compound	symmetry	theory	remark	LaNi<sub>3</sub>Cu<sub>2</sub>–LaCo<sub>3</sub>Cu<sub>2</sub> mixing energy (P6/mmm endmembers as reference) [meV/atom]
CoCu<sub>4</sub>La<sub>2</sub>Ni<sub>5</sub>	Cmmm	HSE	doubtful: it includes the strain energy of another functional's geometry	-40.06